Simulation summary

- PtTa2 [No. 140]: EAM (force field) (remark: without LO-TO splitting) highest-frequency Γ mode without LO–TO splitting 189 1/cm
- As2Ga6InP5 [No. 160], ε = -2.25% along [11-20], all other strain components zero: HSE (remark: without LO-TO splitting) highest-frequency Γ mode without LO–TO splitting 393 1/cm
- CuMoZr2 [No. 225]: HSE (remark: without LO-TO splitting) highest-frequency Γ mode without LO–TO splitting 195 1/cm
- Al3AsPSb [No. 8]: PET-OMAD-S (machine-learned potential) (remark: without LO-TO splitting) highest-frequency Γ mode without LO–TO splitting 410 1/cm
- AlMgPb2Y [No. 156]: WC (remark: without LO-TO splitting) highest-frequency Γ mode without LO–TO splitting 232 1/cm
- Ba2F2OSe2V2 [No. 139], uniaxial strain ε = +1.5% along [100]: GGA-PBEsol (remark: not the ground state; doubtful; without LO-TO splitting) highest-frequency Γ mode without LO–TO splitting 437 1/cm
- GaIr2Y2 [No. 71]: GGA-PBEsol (remark: without LO-TO splitting) highest-frequency Γ mode without LO–TO splitting 234 1/cm
- Nb4Mo3Pt [Pmmm], +3% biaxial strain in the (001) plane: GGA-PBEsol (remark: without LO-TO splitting) highest-frequency Γ mode without LO–TO splitting 247 1/cm